{"formula": "amorphous Al2O3 with 7.2 OH/nm²", "case": "reaction O-H* + MoO2Cl2 → O-MoO2Cl* + HCl at a full inhibitor layer of butyltrihydroxysilane (bound by Si(nBu)(OH)3 + OH* → SiC4H11O3* + H2O; 3.6 per nm²), 1.11 nm² cell, gas at 10 Pa", "xc": "transition-state theory on rev-vdW-DF2//r2SCAN+rVV10", "remark": "not checked against measurements; from a constrained structure, not a true saddle; one patch of a glass that a learned potential made; the separated products may be too high; the slab has a lower form; with estimated vibrations", "log10 of net reaction events per site per second at 250 °C, disregarding competing reactions": -6.0, "log10 of net reaction events per site per second at 400 °C, disregarding competing reactions": -4.7, "log10 of net reaction events per site per second at 550 °C, disregarding competing reactions": -3.8}
{"formula": "amorphous TiO2 with 4.1 OH per nm²", "case": "reaction MoCl5 → MoCl4* + Cl* at a full inhibitor layer of acetic acid (bound by AcOH + OH* → C2H3O2* + H2O; 4.1 per nm²), less one molecule per cell,, 1.46 nm² cell, gas at 10 Pa", "xc": "transition-state theory on r2SCAN+rVV10", "remark": "not checked against measurements; one patch of a glass that a learned potential made; the product can fall back, so it assumes a further step that takes 1 s; with estimated vibrations", "log10 of net reaction events per site per second at 250 °C, disregarding competing reactions": -7.6, "log10 of net reaction events per site per second at 400 °C, disregarding competing reactions": -9.1, "log10 of net reaction events per site per second at 550 °C, disregarding competing reactions": -10.0}
{"formula": "clean (111) surface of copper", "case": "reaction benzotriazole → C6H4N3* + H* (by N-H scission), 0.88 nm² cell, gas at 10 Pa", "xc": "transition-state theory on optB88-vdW//r2SCAN+rVV10", "remark": "r2SCAN+rVV10 missed its lab check on sticking probabilities; assumes that the H is carried off", "log10 of net reaction events per site per second at 150 °C, disregarding competing reactions": 1.5, "log10 of net reaction events per site per second at 250 °C, disregarding competing reactions": 1.2, "log10 of net reaction events per site per second at 350 °C, disregarding competing reactions": 1.0, "log10 of net reaction events per site per second at 450 °C, disregarding competing reactions": 0.8}
{"formula": "amorphous SiO2 with 4.1 OH/nm²", "case": "reaction [C4H10O3P]* + Ru(chd)(CO)3 → [C4H10O3P]Ru(chd)(CO)2* + CO (Ru(chd)(CO)3 = tricarbonyl(1,3-cyclohexadiene)ruthenium) at a full inhibitor layer of butylphosphonic acid (bound by BuPO3H2 + OH* → PC4H10O3* + H2O; 3.4 per nm²), 1.45 nm² cell, gas at 10 Pa", "xc": "transition-state theory on rev-vdW-DF2//r2SCAN+rVV10", "remark": "not checked against measurements; from a constrained structure, not a true saddle; one patch of a glass that a learned potential made; the slab has a lower form; with estimated vibrations", "log10 of net reaction events per site per second at 150 °C, disregarding competing reactions": -16.6, "log10 of net reaction events per site per second at 250 °C, disregarding competing reactions": -13.5, "log10 of net reaction events per site per second at 350 °C, disregarding competing reactions": -11.3}
{"formula": "amorphous HfO2 with 6.7 OH/nm²", "case": "reaction O-H* + HfCp(NMe2)3 → O-Hf(C5H5)(NMe2)2* + HNMe2 (HfCp(NMe2)3 = (cyclopentadienyl)tris(dimethylamido)hafnium) at a full inhibitor layer of 1,3-dimethylimidazol-2-ylidene (bound by IMe + H* → C5H9N2*; 0.8 per nm²), 1.19 nm² cell, gas at 10 Pa", "xc": "transition-state theory on r2SCAN+rVV10", "remark": "not checked against measurements; from a constrained structure, not a true saddle; one patch of a glass that a learned potential made; the rate leaves out the wait in a deeper state, so may be far too fast; the top may be a constrained point on the way into the layer; with estimated vibrations", "log10 of net reaction events per site per second at 150 °C, disregarding competing reactions": 3.7, "log10 of net reaction events per site per second at 250 °C, disregarding competing reactions": 1.7, "log10 of net reaction events per site per second at 350 °C, disregarding competing reactions": 0.3}
{"formula": "TiN(111) with θ(O) = 1 at the next N sites and θ(H) = 1/3 on top of the O", "case": "reaction O-H* + Ta(NMe2)5 → O-Ta(NMe2)4* + HNMe2 (Ta(NMe2)5 = pentakis(dimethylamido)tantalum), 0.93 nm² cell, gas at 10 Pa", "xc": "transition-state theory on optB88-vdW//r2SCAN+rVV10", "remark": "r2SCAN+rVV10 missed its lab check on sticking probabilities; crowded by its periodic images; from a constrained structure, not a true saddle; with estimated vibrations", "log10 of net reaction events per site per second at 150 °C, disregarding competing reactions": -8.5, "log10 of net reaction events per site per second at 250 °C, disregarding competing reactions": -7.9, "log10 of net reaction events per site per second at 350 °C, disregarding competing reactions": -7.6, "log10 of net reaction events per site per second at 450 °C, disregarding competing reactions": -7.3}
{"formula": "bare Mo(110)", "case": "reaction Ru(tmm)(CO)3 → Ru(tmm)(CO)2* + CO* (Ru(tmm)(CO)3 = tricarbonyl(trimethylenemethane)ruthenium) at a full inhibitor layer of acetylacetone (enol) (bound by Hacac → C5H7O2* + ½ H2; 3.3 per nm²), 1.54 nm² cell, gas at 10 Pa", "xc": "transition-state theory on optB88-vdW//r2SCAN+rVV10", "remark": "not checked against measurements; a higher saddle may lie on the way; an unconfirmed saddle; with estimated vibrations", "log10 of net reaction events per site per second at 150 °C, disregarding competing reactions": -29.2, "log10 of net reaction events per site per second at 250 °C, disregarding competing reactions": -24.1, "log10 of net reaction events per site per second at 350 °C, disregarding competing reactions": -20.7}
{"formula": "bare Ru(0001)", "case": "reaction Ru(EtCp)2 → C14H17Ru* + H* (by C-H scission; Ru(EtCp)2 = bis(ethylcyclopentadienyl)ruthenium), 1.01 nm² cell, gas at 10 Pa", "xc": "transition-state theory on rev-vdW-DF2//r2SCAN+rVV10", "remark": "this method missed its lab check on sticking probabilities; a higher saddle may lie on the way; assumes that the H is carried off; crowded by its periodic images; the adsorbed molecule has a nearly broken bond", "log10 of net reaction events per site per second at 150 °C, disregarding competing reactions": 4.2, "log10 of net reaction events per site per second at 250 °C, disregarding competing reactions": 4.1, "log10 of net reaction events per site per second at 350 °C, disregarding competing reactions": 4.1, "log10 of net reaction events per site per second at 450 °C, disregarding competing reactions": 4.1}
{"formula": "a-Si3N4 (NH2: 4.3 nm⁻², NH: 4.3 nm⁻²) after Mo(cht)(CO)3(g) → Mo(cht)(CO)2(ads) + CO(g)", "case": "reaction Mo(cht)(CO)2* + H2 → MoH(CO)2(cht·H)*, 1.16 nm² cell, gas at 10 Pa", "xc": "transition-state theory on optB88-vdW//r2SCAN+rVV10", "remark": "not checked against measurements; a lower path may exist; its edge-sharing tetrahedra may be unusually reactive; one patch of a glass that a learned potential made; the product can fall back, so it assumes a further step that takes 1 s; the slab has a lower form", "log10 of net reaction events per site per second at 150 °C, disregarding competing reactions": -17.7, "log10 of net reaction events per site per second at 250 °C, disregarding competing reactions": -16.4, "log10 of net reaction events per site per second at 350 °C, disregarding competing reactions": -15.5, "log10 of net reaction events per site per second at 450 °C, disregarding competing reactions": -14.9}
{"formula": "clean (110) surface of tungsten", "case": "reaction [C4H10O3P]H* + Mo(NtBu)2(NMe2)2 → [C4H10O3P]Mo(NtBu)2(NMe2)* + HNMe2 (Mo(NtBu)2(NMe2)2 = bis(tert-butylimido)bis(dimethylamido)molybdenum) at a full inhibitor layer of butylphosphonic acid (bound by BuPO3H2 → PC4H10O3* + ½ H2; 5.4 per nm²), 1.48 nm² cell, gas at 10 Pa", "xc": "transition-state theory on rev-vdW-DF2//r2SCAN+rVV10", "remark": "not checked against measurements; from a constrained structure, not a true saddle; the final products' energy is unknown; with estimated vibrations", "log10 of net reaction events per site per second at 150 °C, disregarding competing reactions": -67.3, "log10 of net reaction events per site per second at 250 °C, disregarding competing reactions": -55.7, "log10 of net reaction events per site per second at 350 °C, disregarding competing reactions": -47.8}
{"formula": "clean (111) surface of platinum", "case": "reaction SiMe2(NMe2)2 → C6H17N2Si* + H* (by C-H scission; SiMe2(NMe2)2 = bis(dimethylamino)dimethylsilane), 1.07 nm² cell, gas at 10 Pa", "xc": "transition-state theory on rev-vdW-DF2//r2SCAN+rVV10", "remark": "this method missed its lab check on sticking probabilities; assumes that the H is carried off; its electronic state is in doubt", "log10 of net reaction events per site per second at 150 °C, disregarding competing reactions": 4.3, "log10 of net reaction events per site per second at 250 °C, disregarding competing reactions": 4.2, "log10 of net reaction events per site per second at 350 °C, disregarding competing reactions": 3.5, "log10 of net reaction events per site per second at 450 °C, disregarding competing reactions": 2.5}
{"formula": "amorphous Ta2O5 with 4.7 OH per nm²", "case": "reaction BuPO3H2 → PC4H10O3* + H* (BuPO3H2 = butylphosphonic acid), 1.27 nm² cell, gas at 10 Pa", "xc": "transition-state theory on ωB97M-V//r2SCAN+rVV10", "remark": "r2SCAN+rVV10 missed its lab check on sticking probabilities; a higher saddle may lie on the way; no saddle was found; one patch of a glass that a learned potential made; the product can fall back, so it assumes a further step that takes 1 s; the slab has a lower form", "log10 of net reaction events per site per second at 150 °C, disregarding competing reactions": 4.3, "log10 of net reaction events per site per second at 250 °C, disregarding competing reactions": 4.3, "log10 of net reaction events per site per second at 350 °C, disregarding competing reactions": 3.8, "log10 of net reaction events per site per second at 450 °C, disregarding competing reactions": 1.2}
{"formula": "a-WO3 surface (4.1 OH nm⁻²) representing the native oxide of tungsten", "case": "reaction Hf(NMe2)4 → Hf(NMe2)3* + NMe2* (Hf(NMe2)4 = tetrakis(dimethylamido)hafnium), 1.46 nm² cell, gas at 10 Pa", "xc": "transition-state theory on HSE06-D3(BJ)//r2SCAN+rVV10", "remark": "r2SCAN+rVV10 missed its lab check on sticking probabilities; a lower path may exist; one patch of a glass that a learned potential made; the product can fall back, so it assumes a further step that takes 1 s; with estimated vibrations", "log10 of net reaction events per site per second at 150 °C, disregarding competing reactions": 0.3, "log10 of net reaction events per site per second at 250 °C, disregarding competing reactions": -2.8, "log10 of net reaction events per site per second at 350 °C, disregarding competing reactions": -5.4, "log10 of net reaction events per site per second at 450 °C, disregarding competing reactions": -7.2}